Simulation summary

crystal  symmetry  system  method  remark  formation enthalpy [eV]
Ga4N3P  R3m  neutral Ga vacancy (site 2 of 4), 32-atom cell, from the pure elements  r2SCAN+SOC  -  4.9
GaMnTiC  #187  neutral Mn vacancy (V_Mn), 32-atom cell, chemical potentials of the pure elements  PBEsol  -  2.8
AlSc₄Y₂N₇  #166  neutral Y-on-Sc antisite defect (Y_Sc) (site 1 of 2), 42-atom cell, chemical potentials of the pure elements  r2SCAN+SOC  -  0.9
1T-platinum(IV) selenide  #164  neutral Se-on-Pt antisite defect (Se_Pt), 27-site supercell, μ_Pt at the Pt-rich limit  rev-vdW-DF2  -  2.2
Al₃Zn₂Y₃  #63  neutral Y self-interstitial (Yᵢ), 48-atom cell, chemical potentials of the pure elements  PBEsol  -  1.7
Hf2TiTe6  P-3m1  neutral Te vacancy (site 1 of 3), 36-atom cell, from the pure elements  r2SCAN+D3(BJ)  -  3.6
Zn₂CuPd₆  #69  neutral H at an interstitial site (Hᵢ), 27-atom cell, chemical potentials of the pure elements  GAM  doubtful: it includes the strain energy of another functional's geometry  0.1
Al₃NiPtRh  #99  neutral Rh vacancy (V_Rh), 24-atom cell, chemical potentials of the pure elements  PBEsol  doubtful  2.2